* orthorhombic Y$_6$AgAu$_5$ in No. 65: r2SCAN states at the Fermi level per eV per atom of its element (Y 4d) 0.70, states at the Fermi level per eV per atom of its element (Ag 4d) 0.059, states at the Fermi level per eV per atom of its element (Au 5d) 0.081